Calculated properties

We ran HSE06 hybrid DFT on YAgTeSe (space group Cmm2) (remark: doubtful: it includes the strain energy of another functional's geometry) and found that its mixing energy relative to YAgSe2 and YAgTe2 in the P-421m structure is 12.90 meV per atom. When ordered YAgTe1.5Se0.5 (space group Cm) is calculated with HSE06 hybrid DFT (remark: doubtful: it includes the strain energy of another functional's geometry), the mixing energy relative to YAgSe2 and YAgTe2 in the P-421m structure is 6.821 meV per atom.